DFT results

r2SCAN+rVV10 shifted to the HSE06 gap predicts that Cs2Mg2SnTe4 (C2/m) has a n∞ of 2.59, an ε_inf of 6.72, an optical constant n at 589 nm of 2.97, a double refraction at long wavelengths of 0.116, a birefringence at 589 nm of 0.174 and a photon energy at which the direct absorption coefficient reaches 1 μm⁻¹ of 2.35 eV.
r2SCAN+U+rVV10 shifted to the HSE06 gap predicts that K2Mn3Br2Cl6 (No. 166) has a n∞ of 1.73, an ε_inf of 2.99, an optical constant n at 589 nm of 1.76, a double refraction at long wavelengths of 0.010, a birefringence at 589 nm of 0.011 and an Abbe number of 38.
r2SCAN shifted to the HSE06 gap predicts that Na2LiCeF8 (No. 10) has a n∞ of 1.54, an ε_inf of 2.38, an optical constant n at 589 nm of 1.57, a double refraction at long wavelengths of 0.159, a birefringence at 589 nm of 0.184 and an Abbe number of 26.
r2SCAN+rVV10 shifted to the HSE06 gap predicts that C9H11FN2O3 (No. 2) has a n∞ of 1.71, an ε_inf of 2.91, an optical constant n at 589 nm of 1.74, a double refraction at long wavelengths of 0.372, a birefringence at 589 nm of 0.433 and an Abbe number of 23.
r2SCAN shifted to the HSE06 gap predicts that AgInF4 (C2/c) has a n∞ of 1.59, an ε_inf of 2.51, an optical constant n at 589 nm of 1.60, a double refraction at long wavelengths of 0.020, a birefringence at 589 nm of 0.018 and an Abbe number of 39.
r2SCAN+rVV10 shifted to the HSE06 gap predicts that C19H16AuClN2 (No. 9) has a n∞ of 1.87, an ε_inf of 3.49, an optical constant n at 589 nm of 1.94, a double refraction at long wavelengths of 0.248, a birefringence at 589 nm of 0.311 and an Abbe number of 16.
r2SCAN+U shifted to the HSE06 gap predicts that K2Co(SeO3)2 (No. 12) has a n∞ of 1.79, an ε_inf of 3.21, an optical constant n at 589 nm of 1.82, a double refraction at long wavelengths of 0.166, a birefringence at 589 nm of 0.180 and an Abbe number of 41.
r2SCAN+U shifted to the HSE06 gap predicts that K5V3F14 (No. 66) has a n∞ of 1.46, an ε_inf of 2.13, an optical constant n at 589 nm of 1.47, a double refraction at long wavelengths of 0.016, a birefringence at 589 nm of 0.014 and an Abbe number of 53.
r2SCAN shifted to the HSE06 gap predicts that CaNb3O6 (No. 71) has a n∞ of 4.08, an ε_inf of 16.6, an optical constant n at 589 nm of 2.39, a double refraction at long wavelengths of 1.416, a birefringence at 589 nm of 0.683 and a photon energy at which the direct absorption coefficient reaches 1 μm⁻¹ of 0.57 eV.
r2SCAN shifted to the HSE06 gap gives Sc2Mo3O12 (No. 60) a n∞ of 1.86, an ε_inf of 3.45, an optical constant n at 589 nm of 1.90, a double refraction at long wavelengths of 0.010, a birefringence at 589 nm of 0.011 and an Abbe number of 26.
r2SCAN shifted to the HSE06 gap gives Li4Al3Ge3O12Cl sodalite a n∞ of 1.58, an ε_inf of 2.49, an optical constant n at 589 nm of 1.59, an Abbe number of 56, a photon energy at which the direct absorption coefficient reaches 1 μm⁻¹ of 5.97 eV and a calculated onset energy in excess of the band gap Eg of 0.03 eV.
r2SCAN shifted to the HSE06 gap predicts that Ag2Mg2TeO6 (No. 12) has a n∞ of 1.89, an ε_inf of 3.57, an optical constant n at 589 nm of 1.93, a double refraction at long wavelengths of 0.010, a birefringence at 589 nm of 0.015 and an Abbe number of 28.